Simulation summary

* CsK₂Bi (Fm-3m, #225): PBEsol (remark: without LO-TO splitting) highest-frequency Γ mode without LO–TO splitting 105 1/cm
* Ga₃AlPSb₃ (Amm2, #38): r²SCAN (remark: without LO-TO splitting) highest-frequency Γ mode without LO–TO splitting 355 1/cm